DFT results

According to PET-OMat-S (machine-learned potential), CoNi3Se4 in P-43m has a formation energy of -0.24 eV/atom.

At the r2SCAN level, InSnCu2 in P-3m1 (2 + 2 superlattice) shows a formation energy of 0.00 eV/atom.

At the LDA level, Ca2Mg4Se3S3 in P2/m (superlattice period 1 + 1) (remark: doubtful: it includes the strain energy of another functional's geometry) shows a formation energy of -1.75 eV/atom.

According to LDA, Sc2Hf4AsP in Amm2 (1 + 1 superlattice) (remark: doubtful: it includes the strain energy of another functional's geometry) has a formation energy of -0.73 eV/atom.

According to TM, Li2GeTe3 in Imm2 (remark: doubtful: it includes the strain energy of another functional's geometry) has a formation energy of -0.50 eV/atom.

According to SevenNet-l3i5 (machine-learned potential), Al2Ga2Se3STe2 in Pm (superlattice period 2 + 2) has a formation energy of -0.65 eV/atom.

At the HSE06 level, HfZr3Ti3In in P-6m2 (superlattice period 1 + 1) (remark: doubtful: it includes the strain energy of another functional's geometry) shows a formation energy of 0.01 eV/atom.

According to PBEsol, BaCaAg in Cmcm has a formation energy of -0.14 eV/atom.